Computed values

Within PBEsol, HfNbCGe (P-3m1) (+2.4% biaxial strain in the (11-20) plane, other dimensions held) is found to have a density of states N(E) averaged over approximately E_F ± 0.2 eV of 0.373 states/eV per atom, an E_strain of 20.70 meV/atom and a mean in-plane normal stress in the tension-positive convention of 9.215 GPa. Within HSEsol, Fr3HI2 (P-3m1, No. 164) (remark: doubtful) is found to have a harmonic mean of the directional hole effective masses of 6.692 m0. Pb4GeS5 (I4, No. 79) ((001)-plane biaxial strain: -0.8%) was studied in PET-OMAD-S (machine-learned potential), where its V/N equals 24.3 A^3/atom. Within SevenNet-l3i5 (machine-learned potential), Hf4Ga2GeC (P-3m1) is found to have a V/N of 18.0 A^3/atom. Within LDA, A15 IrV3 (under +1.5% shear between [110] and [001]) (remark: doubtful) is found to have a density of states N(E) averaged over approximately E_F ± 0.2 eV of 0.715 states/eV per atom. CuNbS3 (R-3) was studied in HSE06, where its strong-absorption edge at α = 10 × 10⁴ cm⁻¹ equals 1.122 eV, its reflectance (589 nm) equals 54.72 %, its n at 589 nm equals 3.355, its absorption index k at 589 nm equals 3.267, its n at 193 nm equals 1.946 and its absorption index k at 193 nm equals 1.754. the barium vanadium bromide BaVBr6 (R-3, No. 148) was studied in r²SCAN, where its largest atomic spin magnetic moment equals 1.208 μB. Within HSE06, the strontium magnesium copper arsenide SrMgCu2As2 (P-3m1, No. 164) is found to have a theoretical minimum direct energy gap of 0.728 eV. C7Si (P-4m2, No. 115) was studied in HSE06, where its theoretical minimum direct energy gap equals 3.500 eV. the titanium cobalt nickel silicide Ti4CoNi3Si4 (Pm, No. 6) was studied in PBEsol, where its density of states N(E) averaged over approximately E_F ± 0.4 eV equals 0.660 states/eV per atom. Within r²SCAN, the sodium cadmium fluoride NaCdF3 (R3c, No. 161) ([11-20] axis strained uniaxially by -1%) is found to have a median of the energy distribution of optical transitions of 12.86 eV, an E_strain of 0.265 meV/atom and a uniaxial stress (tension positive) of -0.534 GPa. Within PBEsol, La3SnO2 (I4/mmm) is found to have an E_form of -2.28 eV per atom.